Simulation summary

With PBEsol, we obtain for TbNiAl in P-62m a mean linear thermal expansion at 300 K in the full quasi-harmonic approximation by PBEsol of 13.1 10⁻⁶/K and a share of the positive part of the expansion at 300 K that modes with a negative Grüneisen parameter cancel, by PBEsol of 0.0 %. With PBEsol, we obtain for Bi5 Hf1 La3 in #193 a mean linear thermal expansion at 300 K in the full quasi-harmonic approximation by PBEsol of 14.4 10⁻⁶/K, a share of the other modes' expansion at 300 K that stiffening modes cancel, by PBEsol of 0.0 % and a mismatch with 8 × 10⁻⁶/K of the mean linear thermal expansion from 300 to 1000 K by PBEsol of 5.4 10⁻⁶/K. With PBEsol, we obtain for La1 P2 Ru2 in #139 a mean linear thermal expansion at 300 K in the full quasi-harmonic approximation by PBEsol of 6.2 10⁻⁶/K, a share of the other modes' expansion at 300 K that stiffening modes cancel, by PBEsol of 22 % and a product of the bulk modulus at 0 K and the squared mean linear expansion at 300 K by PBEsol of 3.6 J/(m³ K²). Calculations on NbZnSb in P4/nmm with PBEsol yield a mean linear thermal expansion at 300 K in the full quasi-harmonic approximation by PBEsol of 12.1 10⁻⁶/K and a share of the positive part of the expansion at 300 K that modes with a negative Grüneisen parameter cancel, by PBEsol of 0.0 %. With PBEsol, we obtain for rock-salt ZrC in Fm-3m a mean linear thermal expansion at 300 K in the full quasi-harmonic approximation by PBEsol of 5.7 10⁻⁶/K and a share of the other modes' expansion at 300 K that stiffening modes cancel, by PBEsol of 0.0 %. Measurements on it find a linear thermal expansion coefficient of 6.6 10⁻⁶/K (polycrystal, 298 to 1273 K). Calculations on Hf1 Pt6 Ti1 in #123 with PBEsol yield a mean linear thermal expansion at 300 K in the full quasi-harmonic approximation by PBEsol of 8.8 10⁻⁶/K, a share of the other modes' expansion at 300 K that stiffening modes cancel, by PBEsol of 0.0 % and a mismatch with 8 × 10⁻⁶/K of the mean linear thermal expansion from 300 to 1000 K by PBEsol of 0.6 10⁻⁶/K. Calculations on C3 Mo2 Tb2 in #12 with PBEsol yield a mean linear thermal expansion at 300 K in the full quasi-harmonic approximation by PBEsol of 5.7 10⁻⁶/K, a share of the other modes' expansion at 300 K that stiffening modes cancel, by PBEsol of 0.0 % and an absolute value of the mean linear thermal expansion at 300 K by PBEsol of 5.6 10⁻⁶/K. Calculations on fluorite-type scandium dihydride with PBEsol, fully quasi-harmonic yield a mean linear thermal expansion at 300 K in the full quasi-harmonic approximation by PBEsol of 7.5 10⁻⁶/K.